DFT results

compound, symmetry, functional, density of states within about 0.2 eV of the Fermi level [states/eV per atom], mean Fermi velocity [10⁵ m/s]
YScAuAg, F-43m, HSE06, 0.518, 5.796